We ran DFT-PBEsol on silver on the platinum site (AgPt) in A15 Mo3Pt (1 out of 8) and found that its substitution energy is 1.88 eV. We ran WC on vanadium on the cobalt site in B20 CoSi (1 out of 16) (remark: doubtful: it includes the strain energy of another functional's geometry) and found that its substitution energy is 1.65 eV. We ran DFT-PBEsol on Cu2Ni3Ge2 [R-3m] and found that its density of states within about 0.2 eV of the Fermi level is 0.461 states/eV per atom, its shear modulus (Hill average) is 47.81 GPa, its Young's modulus (Hill average) is 130.8 GPa, its elastic constant C11 is 292.0 GPa, its elastic constant C12 is 171.3 GPa and its elastic constant C13 is 85.69 GPa. When Ta4GaTeSe3S4 [R3m] is calculated with DFT-HSE06 (remark: doubtful: the cell and its end members may not have kept one structure), the energy of mixing from Ta4GaTe4S4 and Ta4GaSe4S4 in the F-43m structure is -0.888 meV/atom. We ran optPBE-vdW on cobalt on the iron site (CoFe) (site 2 of 2) in 6H-BaFeO3 (1 out of 6) and found that its density of states within about 0.4 eV of the Fermi level is 0.313 states/eV per atom, its spin polarisation near the Fermi level is -41.57 %, its net spin moment of the cell is 18.98 μB and its largest spin moment on one atom is 3.537 μB. We ran DFT-r2SCAN on a neutral palladium-site vacancy (VPd) in HfFePdAl [I-4m2] (supercell of 32 atoms) and found that its density of states within about 0.4 eV of the Fermi level is 0.659 states/eV per atom. When arsenic on the nitrogen site (AsN) in MoN2 [P-6m2] (1 out of 36) is calculated with DFT-HSE06, the substitution energy is 3.77 eV. When GaAl4PSb4 [Imm2] is calculated with DFT-HSE06, the energy of formation is -0.32 eV/atom. When mercury on the aluminum site (HgAl) in HfNb2Al2 [P4/mbm] (1 out of 12) is calculated with DFT-r2SCAN, the substitution energy is 1.82 eV. We ran DFT-HSE06 on a LiAuS2(110) slab [C2/m] (t_film = 12.6 Å) and found that its calculated band gap is 1.59 eV. We ran DFT-r2SCAN on Co4AlB [I422] and found that its volume is 10.2 Å³/atom. We ran DFT-PBEsol on MnRu2RhGa2 [C2/m] (remark: not the ground state) and found that its net moment is 0.47 μB/atom. When neutral antisite aluminum on the nickel sublattice (AlNi) (4-fold site) in YNi2Al2 [I4/mmm] (30-atom simulation cell, with respect to the elemental phases) is calculated with PET-OMat-S (machine-learned potential), the defect formation energy is 0.42 eV. We ran DFT-HSE06 on a neutral tellurium self-interstitial (Te_i) in ordered Hg0.25Zn0.75Te [Pmm2] (supercell of 32 atoms) and found that its calculated widest gap near the Fermi level is 1.296 eV and its calculated gap between filled and empty levels is 1.296 eV. When a neutral selenium-site vacancy (VSe) (site 5 of 7) in Hf3SnSSe7 [P3m1] (supercell of 36 atoms) is calculated with r2SCAN+D3(BJ), the mean outward shift of the defect site's first shell of neighbours is 0.341 Å and the largest shift of a host atom is 0.365 Å. When the (100) surface of La5NS4 [R-3m] (13.6 Å film) is calculated with BLYP (remark: doubtful: it includes the strain energy of another functional's geometry), the surface energy is 0.99 J/m2.